Calculated properties

Ga3Mn6MgAs3 (#187) (biaxial ε∥ = +1.6%, (0001) plane) was studied in PET-OMat-S (machine-learned potential), where its ΔE vs. the undeformed cell equals 6.197 meV per atom and its mean in-plane stress σ∥ (positive = tensile) equals 4.058 GPa.